Crystal; Space group; System; Functional; Substitutional energy [eV]
RhCu3; I4/mmm, No. 139; Ag at the Cu position (AgCu) (site 1 of 2), substituted fraction x = 1/24; HSE06; 0.49